DFT results

## Cu3Au-type Pt3V
GGA-PBEsol results
mean Fermi velocity: 2.665 10⁵ m/s
spin polarisation near the Fermi level: 73.11 %
largest spin moment on one atom: 1.377 μB
Drude plasma energy (mean over directions): 4.550 eV
resistivity times mean free path, ρλ (mean over directions): 8.552 10⁻¹⁶ Ω m²
observed: Pt3V (phase not stated): ordered moment = 1 μB (for V, 1.7 K, atomically ordered)